When the O-site N dopant in a-InGaZnO₄ (3 K/ps quench) (in place of an O atom that had two Ga neighbors at 1.84 and 1.86 Å and one In neighbor at 2.20 Å) is calculated with r²SCAN (remark: a learned potential made the glass; not checked against measurements, and a related check on crystals missed; a single hole may be bound too weakly; one site in one model; includes a lasting rearrangement of the glass), the effective correlation energy U is 0.15 eV.